formula, method, maximum integrated spin magnetization within an atomic sphere [Bohr magnetons], E(best non-AM order) − E(best AM order) [meV per magnetic atom]
6H-Ba3YRu2O9, r2SCAN meta-GGA, 1.36, -94